{"formula": "As6 P9 S3 Sc16 Zr2", "sg": "P1, triclinic", "case": "far pair", "xc": "HISS", "DOS within ~0.4 eV of E_F [states/eV per atom]": 0.212}
{"formula": "(11-20) Ag1 In2 Ni2 surface", "sg": "P3m1, trigonal", "case": "8.6 Å film", "xc": "HSE", "calculated E_gap [eV]": 0.00}
{"formula": "F7 H1 K2 Ti1", "sg": "P21/m, monoclinic", "case": "Ti-site Bi, 1 in 4", "xc": "r2SCAN+D3(BJ)", "remark": "doubtful: it relaxed to a cell whose proportions differ from the given one's by over 8%", "total magnetic moment per cell [μB]": 1, "largest single-site spin moment (m_max) [μB]": 0.175}
{"formula": "PdPtCuAl", "sg": "Fmmm", "xc": "GGA-PBEsol", "speed of sound (longitudinal, polycrystalline) [km/s]": 4.976, "transverse wave speed c_T in a polycrystalline solid [km/s]": 2.467, "elastic Debye temperature θ_D [K]": 346.2}
{"formula": "Cs1 S3 V1", "case": "thin (100)-oriented layer, about 10 Å thick (on the ordered crystal's own axes)", "xc": "GGA-PBEsol", "ionization potential [eV]": 4.26}
{"formula": "ZrBrCl", "sg": "R3m", "case": "sheet, 1 layer", "xc": "LDA", "m_e* [m_0]": 0.85}
{"formula": "(001) Sr1 Zn1 surface", "sg": "Pnma, orthorhombic", "case": "9.3 Å film", "xc": "r²SCAN", "mean nearest-neighbour distance [Å]": 2.862, "geometric slab thickness excluding atomic radii [Å]": 8.001, "minimum interatomic distance [Å]": 2.503}
{"formula": "Ga2 Mn1 Ni1 Rh4", "sg": "P4/mmm, tetragonal", "case": "Ni-site Fe, 1 in 4", "xc": "r²SCAN", "DOS within ~0.4 eV of E_F [states/eV per atom]": 0.390, "spin polarisation near the Fermi level [%]": -23.82, "total magnetic moment per cell [μB]": 29.73, "largest single-site spin moment (m_max) [μB]": 3.946}
{"formula": "(100) Ge1 Sc1 Se1 surface", "sg": "P4/nmm, tetragonal", "case": "9.2 Å film", "xc": "HSE", "calculated E_gap [eV]": 0.00}
{"formula": "(110) L10 FeNi surface", "sg": "P4/mmm, tetragonal", "case": "10.5 Å film", "xc": "GGA-PBEsol", "work function φ [eV]": 4.73}
{"formula": "HfTaMnAu9", "sg": "I4/mmm", "xc": "N12", "calculated E_gap [eV]": 0.00}
{"formula": "(100) Al4 Ir3 Rh1 surface", "sg": "I4/mmm, tetragonal", "case": "8.4 Å film", "xc": "r2SCAN+SOC", "DOS within ~0.2 eV of E_F [states/eV per atom]": 0.388}